DFT results

Q: What does r²SCAN give for HgAg2SiSe2S2 (C2)?
A: The hole eff. mass (b direction) is 0.68 m₀, the c-axis hole effective mass is 0.77 m₀ and the hole effective mass perpendicular to the bc plane is 5.7 m₀.

Q: What does r2SCAN+U give for Mo2Na5F13 (C2/m)?
A: The hole eff. mass (b direction) is 7.5 m₀.

Task: estimate the r²SCAN result for Cs2BaPu2O7 (I4/mmm).
Answer: valence-band hole effective mass within the ab plane 6.5 m₀

Q: What does r2SCAN+rVV10 give for Th2CeSr3As6 (C2/m)?
A: The effective mass of holes in the a direction is 0.70 m₀, the hole eff. mass (b direction) is 0.70 m₀ and the effective hole mass along the ab-plane normal is 1.1 m₀.